monoclinic ZrO₂ (P21/c) alloyed with Lu and Ta at 12.5% and 12.5% of the metal sites, respectively, σ = 0, single SQS configuration, Zr₂₄Lu₄Ta₄O₆₄ by r2SCAN+rVV10 (remark: not checked against measurements) -> arithmetic mean of the Voigt and Reuss bulk moduli 160 GPa, shear modulus G (VRH) 92 GPa